{"formula": "TiCr4Al", "sg": "F-43m", "xc": "r2SCAN meta-GGA", "imaginary part of the dielectric constant due to interband transitions at 3 eV": 21, "imaginary part of the dielectric constant due to interband transitions at 5 eV": 11}
{"formula": "NiNb₂Se₄S₂", "sg": "C2/m", "xc": "r2SCAN+rVV10", "imaginary part of the dielectric constant due to interband transitions at 0.5 eV": 11, "imaginary part of the dielectric constant due to interband transitions at 0.75 eV": 7.3, "imaginary part of the dielectric constant due to interband transitions at 1 eV": 5.1, "imaginary part of the dielectric constant due to interband transitions at 1.25 eV": 7.6, "imaginary part of the dielectric constant due to interband transitions at 1.5 eV": 5.5, "imaginary part of the dielectric constant due to interband transitions at 2 eV": 9.9}
{"formula": "Nb₄InO₅F", "sg": "P4/mmm", "xc": "r2SCAN meta-GGA", "imaginary part of the dielectric constant due to interband transitions at 3 eV": 10, "imaginary part of the dielectric constant due to interband transitions at 5 eV": 8.1}
{"formula": "BaCaGa2", "sg": "Pnma", "xc": "r2SCAN meta-GGA", "imaginary part of the dielectric constant due to interband transitions at 0.5 eV": 32, "imaginary part of the dielectric constant due to interband transitions at 0.75 eV": 22, "imaginary part of the dielectric constant due to interband transitions at 1 eV": 16, "imaginary part of the dielectric constant due to interband transitions at 1.25 eV": 17, "imaginary part of the dielectric constant due to interband transitions at 1.5 eV": 19, "imaginary part of the dielectric constant due to interband transitions at 2 eV": 20}
{"formula": "SrPdAl", "sg": "Pnma", "xc": "r2SCAN meta-GGA", "imaginary part of the dielectric constant due to interband transitions at 3 eV": 5.8, "imaginary part of the dielectric constant due to interband transitions at 5 eV": 3.5}
{"formula": "Al₁₅ZrTb₄", "sg": "R3̄m", "xc": "r2SCAN meta-GGA", "imaginary part of the dielectric constant due to interband transitions at 0.5 eV": 72, "imaginary part of the dielectric constant due to interband transitions at 0.75 eV": 53, "imaginary part of the dielectric constant due to interband transitions at 1 eV": 45, "imaginary part of the dielectric constant due to interband transitions at 1.25 eV": 30, "imaginary part of the dielectric constant due to interband transitions at 1.5 eV": 28, "imaginary part of the dielectric constant due to interband transitions at 2 eV": 26}
{"formula": "CrW₅V₄", "sg": "P4/mmm", "xc": "r2SCAN meta-GGA", "imaginary part of the dielectric constant due to interband transitions at 0.5 eV": 46, "imaginary part of the dielectric constant due to interband transitions at 0.75 eV": 29, "imaginary part of the dielectric constant due to interband transitions at 1 eV": 33, "imaginary part of the dielectric constant due to interband transitions at 1.25 eV": 33, "imaginary part of the dielectric constant due to interband transitions at 1.5 eV": 28, "imaginary part of the dielectric constant due to interband transitions at 2 eV": 26}
{"formula": "Ta2NbMo", "sg": "F-43m", "xc": "r2SCAN meta-GGA", "imaginary part of the dielectric constant due to interband transitions at 3 eV": 22, "imaginary part of the dielectric constant due to interband transitions at 5 eV": 19}